Calculated properties

Calculations on CeCs3Pu2Te6 (C2/m, no. 12) with r2SCAN+rVV10 yield a mean Bader charge (Cs) of 0.76 e, a mean Bader charge (Ce) of 1.72 e, a mean Bader charge (Pu) of 1.64 e and a mean Bader charge (Te) of -1.21 e.
Calculations on Mg5Ag4Ge (P4/mmm) with r2SCAN meta-GGA yield a mean Bader charge (Mg) of 1.56 e, a mean Bader charge (Ag) of -1.54 e and a mean Bader charge (Ge) of -1.63 e.
Calculations on Al7AuBa2 (P4mm, no. 99) with r2SCAN meta-GGA yield a mean Bader charge (Ba) of 1.16 e, a mean Bader charge (Au) of -2.55 e and a mean Bader charge (Al) of 0.03 e.
Calculations on K2AmF7 (C2/c) with r2SCAN meta-GGA yield a mean Bader charge (K) of 0.91 e, a mean Bader charge (Am) of 2.91 e and a mean Bader charge (F) of -0.68 e.
Calculations on CdO6Ra2Ru (Fm-3m, no. 225) with r2SCAN meta-GGA yield a mean Bader charge (Ra) of 1.65 e, a mean Bader charge (Cd) of 1.36 e, a mean Bader charge (Ru) of 2.22 e and a mean Bader charge (O) of -1.15 e.
With r2SCAN+rVV10, we obtain for Gd2(C3H2O6)3·6H2O (R32, no. 155) a mean Bader charge (Gd) of 2.32 e, a mean Bader charge (H) of 0.65 e, a mean Bader charge (C) of 1.55 e and a mean Bader charge (O) of -1.26 e.
Calculations on Ba2Bi2Zn (Cmc2_1, no. 36) with r2SCAN+rVV10 yield a mean Bader charge (Ba) of 1.26 e, a mean Bader charge (Zn) of 0.09 e and a mean Bader charge (Bi) of -1.31 e.
Calculations on C3H5NO (P2_1/c, no. 14) with r2SCAN+rVV10 yield a mean Bader charge (C) of 0.47 e, a mean Bader charge (H) of 0.24 e, a mean Bader charge (O) of -1.28 e and a mean Bader charge (N) of -1.35 e.
With r2SCAN meta-GGA, we obtain for Ge4TaV (C2/m, no. 12) a mean Bader charge (Ta) of 0.99 e, a mean Bader charge (V) of 0.95 e and a mean Bader charge (Ge) of -0.49 e.
With r2SCAN meta-GGA, we obtain for ordered Ag2Te0.75Se0.25 (P1, no. 1) a mean Bader charge (Ag) of 0.18 e, a mean Bader charge (Te) of -0.32 e and a mean Bader charge (Se) of -0.53 e.
With r2SCAN meta-GGA, we obtain for S6SnV3 (P6_322, no. 182) a mean Bader charge (Sn) of 1.19 e, a mean Bader charge (V) of 1.46 e and a mean Bader charge (S) of -0.93 e.
With r2SCAN meta-GGA, we obtain for Ru5Si3Zr2 (Cmc2_1, no. 36) a mean Bader charge (Zr) of 1.67 e, a mean Bader charge (Ru) of -0.86 e and a mean Bader charge (Si) of 0.33 e.
Calculations on rhombohedral Bi2Se3 (R-3m, no. 166) with r2SCAN+rVV10 yield a mean Bader charge (Bi) of 1.11 e and a mean Bader charge (Se) of -0.74 e.
With r2SCAN meta-GGA, we obtain for Co13Ga3 (Amm2, no. 38) a mean Bader charge (Co) of -0.05 e and a mean Bader charge (Ga) of 0.20 e.
With r2SCAN+U, we obtain for Cu2O4Pt (C2/m, no. 12) a mean Bader charge (Cu) of 1.19 e, a mean Bader charge (Pt) of 1.63 e and a mean Bader charge (O) of -1.00 e.
With r2SCAN+rVV10, we obtain for Pd3PtSe8 (R-3m) a mean Bader charge (Pd) of 0.31 e, a mean Bader charge (Pt) of 0.19 e and a mean Bader charge (Se) of -0.14 e.
With r2SCAN meta-GGA, we obtain for Sc5AuZn4 (P4/mmm) a mean Bader charge (Sc) of 1.49 e, a mean Bader charge (Au) of -1.79 e and a mean Bader charge (Zn) of -1.41 e.
Calculations on MgNa4O6Te (C2, no. 5) with r2SCAN meta-GGA yield a mean Bader charge (Na) of 0.86 e, a mean Bader charge (Mg) of 1.75 e, a mean Bader charge (Te) of 3.32 e and a mean Bader charge (O) of -1.42 e.
Calculations on C5H9BrI5N5O (P-1, no. 2) with r2SCAN+rVV10 yield a mean Bader charge (C) of 1.03 e, a mean Bader charge (H) of 0.48 e, a mean Bader charge (O) of -1.24 e, a mean Bader charge (N) of -1.34 e, a mean Bader charge (I) of -0.16 e and a mean Bader charge (Br) of -0.72 e.
Calculations on PSc5Se5 (C2/m, no. 12) with r2SCAN meta-GGA yield a mean Bader charge (Sc) of 1.71 e, a mean Bader charge (P) of -1.91 e and a mean Bader charge (Se) of -1.33 e.
With r2SCAN+rVV10, we obtain for CaCl4CuK (P2_1/m, no. 11) a mean Bader charge (K) of 0.87 e, a mean Bader charge (Ca) of 1.60 e, a mean Bader charge (Cu) of 0.59 e and a mean Bader charge (Cl) of -0.77 e.
With r2SCAN meta-GGA, we obtain for AlCaGa2Zn (I-4m2, no. 119) a mean Bader charge (Ca) of 1.38 e, a mean Bader charge (Zn) of -0.19 e, a mean Bader charge (Ga) of -1.23 e and a mean Bader charge (Al) of 1.25 e.
Calculations on AgSe7Te4 (Cm, no. 8) with r2SCAN+rVV10 yield a mean Bader charge (Ag) of 0.37 e, a mean Bader charge (Te) of 0.66 e and a mean Bader charge (Se) of -0.43 e.
With r2SCAN meta-GGA, we obtain for B6NbV2 (P6/mmm, no. 191) a mean Bader charge (Nb) of 1.45 e, a mean Bader charge (V) of 1.30 e and a mean Bader charge (B) of -0.67 e.
Calculations on MoVZr (Imma, no. 74) with r2SCAN meta-GGA yield a mean Bader charge (Zr) of 1.23 e, a mean Bader charge (V) of 0.06 e and a mean Bader charge (Mo) of -1.29 e.
With r2SCAN meta-GGA, we obtain for Al3Mg3NiSi2 (P-62m, no. 189) a mean Bader charge (Mg) of 1.61 e, a mean Bader charge (Ni) of -3.41 e, a mean Bader charge (Al) of 1.35 e and a mean Bader charge (Si) of -2.73 e.
Calculations on Ir2WAl (P4/mmm) with r2SCAN meta-GGA yield a mean Bader charge (Ir) of -1.63 e, a mean Bader charge (W) of 1.01 e and a mean Bader charge (Al) of 2.26 e.
With r2SCAN+rVV10, we obtain for C6H5BrN2 (P2_1/c, no. 14) a mean Bader charge (C) of 0.36 e, a mean Bader charge (H) of 0.24 e, a mean Bader charge (N) of -1.31 e and a mean Bader charge (Br) of -0.72 e.
With r2SCAN meta-GGA, we obtain for Ca2Ni6YZn9 (P6/mmm, no. 191) a mean Bader charge (Ca) of 1.39 e, a mean Bader charge (Y) of 1.64 e, a mean Bader charge (Ni) of -0.57 e and a mean Bader charge (Zn) of -0.11 e.
With r2SCAN meta-GGA, we obtain for PaCu4Al2 (I4/mmm) a mean Bader charge (Pa) of 1.58 e, a mean Bader charge (Cu) of -0.93 e and a mean Bader charge (Al) of 1.07 e.
With r2SCAN meta-GGA, we obtain for BaGa2Ge2 (Cmcm) a mean Bader charge (Ba) of 1.31 e, a mean Bader charge (Ga) of -0.03 e and a mean Bader charge (Ge) of -0.62 e.
Calculations on CeAcN2I (P21/m) with r2SCAN+rVV10 yield a mean Bader charge (Ce) of 1.97 e, a mean Bader charge (Ac) of 2.01 e, a mean Bader charge (N) of -1.60 e and a mean Bader charge (I) of -0.77 e.